Calculated properties

| compound | space group | case | theory | remark | result |
|---|---|---|---|---|---|
| SrYAl3Ga | R3m | - | SevenNet-l3i5 (machine-learned potential) | - | vt (polycrystal) 2.390 km s⁻¹; elastic-constant Debye temperature TD 286.4 K |
| Sr2Ca2Mg2AsP3 | Cm | +1.5% shear strain between [001] and [010] | DD-r2SCANH | - | computed energy gap 2.11 eV |
| In2B4As3Sb3 | P3m1 | - | r2SCAN+SOC | - | cell volume per atom 20.5 A^3/atom |
| SrCoSi | P4/nmm | - | MACE-MPA-0 (machine-learned potential) | - | formation enthalpy -0.46 eV/atom |
| Ca3Hg2Ga | P4/mmm | on the lattice of Ca3Ag2Ga | GGA-PBEsol | - | DOS within ~0.2 eV of EF 0.487 states/eV per atom |
| ZrReSi | P-62m | - | OFR2 | doubtful: it includes the strain energy of another functional's geometry | formation enthalpy -0.79 eV/atom |
| In2Au2Sn | P-3m1 | - | MACE-MPA-0 (machine-learned potential) | - | cell volume per atom 24.7 A^3/atom |
| Al4P3As | P-4m2 | - | HSE | - | computed energy gap 2.08 eV |
| AuBr | C2/m | on the lattice of AuI | rVV10 | - | lowest ω_opt(Γ) (< 0 if imaginary) 45.93 cm^-1 |
| ZrRuRhGa | F-43m | - | HSE | - | isotropic Poisson ratio (VRH) 0.274; aggregate compressional wave velocity VP 6.039 km s⁻¹; vt (polycrystal) 3.370 km s⁻¹; elastic-constant Debye temperature TD 450.7 K |
| SrPtZn | P-6m2 | - | GGA-PBEsol | - | computed energy gap 0.00 eV |
| Rb2AuAs | Cmcm | on the lattice of Cs2AuAs | r²SCAN | doubtful | one-third of the trace of the high-frequency dielectric tensor 5.945; orientationally averaged refractive index in the long-wavelength limit 2.438 |
| Sc2AlN3 | I4/mmm | +2% biaxial strain in the (001) plane, other dimensions held | GGA-PBEsol | - | energy relative to the unstrained structure 12.25 meV atom⁻¹; average in-plane stress (tensile positive) 9.093 GPa |
| In2GaAl2Sb5 | Imm2 | - | SCAN+rVV10 | - | average electron effective mass 0.04 m₀ |
| TiOsIrAl | F-43m | - | GGA-PBEsol | - | bulk modulus B 264 GPa |
| PbTiO3 | R3m | on the lattice of PbHfO3 | HSE | - | computed energy gap 4.11 eV |